WC gives CuAg8 (space group P-3m1) a density of electronic states g(E) within roughly 0.4 eV on either side of the Fermi level of 0.259 states/eV per atom.